HSE06 run on HfO2 [Pca2_1, #29], Ti_Hf-v_O complex, charge +1, spin 1/2, on the O site with 4 Hf at a mean 2.18 Å, about C1 symmetry, nucleus: Hf with 7 O at 2.09 to 2.24 Å, 3.69 Å from the atom with the most spin (remark: hardly checked against measurements for such a metal; the electron may be partly the host's own; the isotropic part lacks core polarization) finished: ¹⁷⁷Hf A-tensor eigenvalue of smallest magnitude = 6.84 MHz, principal component of A(¹⁷⁷Hf) with the second-largest magnitude = 6.93 MHz, ¹⁷⁷Hf A-tensor eigenvalue of largest magnitude = 8.01 MHz